Computed values

HSE06 on r²SCAN geometries predicts that an O atom (bonded to 1 In, 1 Ga and 1 Zn at 1.82 to 2.15 Å) in amorphous InGaZnO4 of low density (5.53 g/cm³) (defect-free, quenched sample 1) (remark: such values missed their lab check; a learned potential made the glass) has a C_Q(¹⁷O) of 5.33 MHz.